δ-hafnium nitride, substrate: MgO(001) | r²SCAN | epitaxial strain on MgO(001) (best simple match): 7.1 % | in-plane strain for the best match to the MgO(001) substrate without symmetry breaking: 7.1 % | misfit strain for the best simple symmetry-preserving match to MgO(001): 7.1 % | smallest commensurate supercell area on MgO(001) with strain ≤ 2%: 80 Å²